First-principles data

Q: What does HSE06 give for Pca21-phase Hf0.5Zr0.5O2 doped with 12.5% Al and 6.25% Ti (cation-site basis) and containing 3.12% compensating O vacancies (O-site basis) (unstressed, disorder represented by a single Hf13Zr13Al4Ti2O62 quasirandom cell) (remark: not checked against measurements; the polar phase is strongly distorted; a more distorted form of the stress-free polar phase is lower; uncertain, as one strain is very soft)?
A: The Hill-averaged bulk modulus is 99 GPa and the Hill average of the shear modulus, μH is 62 GPa.

Q: What does r2SCAN+rVV10 give for La-doped t-ZrO2 (P42/nmc, 12.5% cation substitution, 3.12% of O sites vacant for charge compensation, dopants filling successive cation planes normal to the polar-phase c axis) (Zr28La4O62 cell at its equilibrium lattice parameters) (remark: not checked against measurements; the tetragonal cell is distorted, and is tetragonal only on average)?
A: The Hill-averaged bulk modulus is 187 GPa and the Hill average of the shear modulus, μH is 69 GPa.